- OH-terminated bixbyite Y2O3(111) with a bridging OH density of 3.1 nm⁻², surface Y atom (bonded to 6 O, and to O of the adsorbate; 1.5 Å below the adsorbate-free surface's top heavy atom; one of 2 alike) beside reacted HCOOH (split into CHO2 (on Y) and H (on O)), θ = 0.52 nm⁻²: PBEsol ΔSCF on r²SCAN+rVV10 geometries (remark: its lab check passed, but had no case like this; other products may be lower; less sure for a transition metal in a compound) E_B(Y 3d5/2) − E_B(substrate Y 3d5/2) 0.50 eV